According to r²SCAN+rVV10, the reaction Al-N + HBr → Al-Br + H-N of one molecule with one Al-N bond in non-crystalline AlN (at one 1.86 Å bond picked for a low transition state, with the attacked Al bonded to 4 N, and the leaving N to 4 Al at angles of 86°, 107° and 162° to the bond, in the product) (remark: a learned potential made the glass; other bonds change too; the molecule falls apart with no barrier; the attacked bond doesn't fully break) has a Bader charge of the attacked Al of 2.40 e, a Bader charge of the leaving N of -2.16 e, a Bader charge of the molecule's Br of -0.90 e and a Bader charge of the transferred H of 0.44 e. At the r²SCAN+rVV10 level, the reaction Al-O + HF → Al-F + H-O of one molecule with one Al-O bond in non-crystalline Al$_2$SiO$_5$ (in the reaction product formed at one typical 1.75 Å bond, where the attacked Al had 4 O ligands and the departing O bound 3 Al at 93° and 146° to that bond) (remark: a learned potential made the glass; other bonds change too) shows a Bader charge of the attacked Al of 2.50 e, a Bader charge of the leaving O of -1.51 e, a Bader charge of the molecule's F of -0.89 e and a Bader charge of the transferred H of 0.66 e. According to r²SCAN+rVV10, the reaction Al-O + HBr → Al-Br + H-O of one molecule with one Al-O bond in amorphous Al2O3 (at one 1.88 Å bond picked for a low transition state, with the attacked Al bonded to 5 O, and the leaving O to 3 Al at angles of 94° and 131° to the bond, before the molecule comes) (remark: a learned potential made the glass) has a Bader charge of the attacked Al of 2.51 e and a Bader charge of the leaving O of -1.67 e. At the r²SCAN+rVV10 level, the reaction Al-O + H2O → Al-OH + H-O of one molecule with one Al-O bond in non-crystalline Al$_3$O$_3$N (at one 1.72 Å bond picked as typical, with the attacked Al bonded to 3 O and 1 N, and the leaving O to 3 Al at angles of 109° and 144° to the bond, at the transition state) (remark: a learned potential made the glass; other bonds change too; the attacked bond doesn't fully break) shows a Bader charge of the attacked Al of 2.48 e, a Bader charge of the leaving O of -1.61 e, a Bader charge of the molecule's O of -1.43 e and a Bader charge of the transferred H of 0.64 e. At the r²SCAN+rVV10 level, the reaction Al-O + HF → Al-F + H-O of one molecule with one Al-O bond in non-crystalline HfAl$_2$O$_5$ (before the molecule approaches the Al of one AlO4 unit, at a typical 1.74 Å bond whose leaving O is shared by 3 Al at 111° and 133° to it) (remark: a learned potential made the glass) shows a Bader charge of the attacked Al of 2.49 e and a Bader charge of the leaving O of -1.66 e. According to r²SCAN+rVV10, the reaction Al-O + NH3 → Al-NH2 + H-O of one molecule with one Al-O bond in non-crystalline Zr$_2$Al$_2$O$_7$ (at one 1.78 Å bond picked as typical, with the attacked Al bonded to 5 O, and the leaving O to 2 Al and 1 Zr at angles of 95° and 136° to the bond, at the transition state) (remark: a learned potential made the glass; other bonds change too; the attacked bond doesn't fully break) has a Bader charge of the attacked Al of 2.48 e, a Bader charge of the leaving O of -1.52 e, a Bader charge of the molecule's N of -1.53 e and a Bader charge of the transferred H of 0.52 e. At the r²SCAN+rVV10 level, the reaction Al-O + H2O → Al-OH + H-O of one molecule with one Al-O bond in non-crystalline MgAl$_2$O$_4$ (at one 1.82 Å bond picked as typical, with the attacked Al bonded to 5 O, and the leaving O to 2 Al and 1 Mg at angles of 98° and 116° to the bond, before the molecule comes) (remark: a learned potential made the glass) shows a Bader charge of the attacked Al of 2.49 e and a Bader charge of the leaving O of -1.66 e.